Calculated properties

Task: estimate the MACE-MPA-0 (machine-learned potential) result for Al8 Mo1 Ti3 [Amm2, orthorhombic] (+0.75% [100] uniaxial strain).
Answer: V/N 15.6 Å3/atom

Task: estimate the DFT-PBE result for Cs2CrCl4 [I4/mmm].
Answer: density of states at the Fermi level 0.122 states/eV per atom, spin polarization near the Fermi level 100 % and largest local spin magnetic moment μ<sub>spin</sub> 3.392 μ_B